2L WS₂ (R-type, AbA BcB → AbA CaC sliding), biaxial strain of -2%, stacking sequence read from the bottom up, capital letters denote anions
functional: optB86b-vdW
remark: the same calculation in r2SCAN+rVV10 missed its lab check; sensitive to the choice of valence shells
shear domain wall thickness in the FK model: 4.68 nm

α-In₂Se₃ bilayer whose upper layer (4-fold side up) shifts laterally from BaCcB to CbAaC over an AbBcA lower layer (4-fold side down), biaxial strain of -1%, stacking sequence read from the bottom up, capital letters denote anions
functional: rev-vdW-DF2
remark: the same calculation in r2SCAN+rVV10 missed its lab check; a layer's own planes slip at some shifts, so it may keep its form only by symmetry; sensitive to the choice of valence shells
shear domain wall thickness in the FK model: 3.30 nm

180°-twisted (antiparallel) PtSe₂ bilayer whose stacking slides from AbC AcB to AbC BaC, biaxial strain of -2%, stacking sequence read from the bottom up, capital letters denote anions
functional: optB86b-vdW
remark: the same calculation in r2SCAN+rVV10 missed its lab check; sensitive to the choice of valence shells
shear domain wall thickness in the FK model: 2.74 nm

a parallel bilayer of MoSe2 sliding from AbA BcB to AbA CaC stacking, at +1% biaxial strain, sites lettered from the bottom, anions in capitals
functional: DFT (LDA)
remark: the same calculation in r2SCAN+rVV10 missed its lab check
shear domain wall thickness in the FK model: 3.30 nm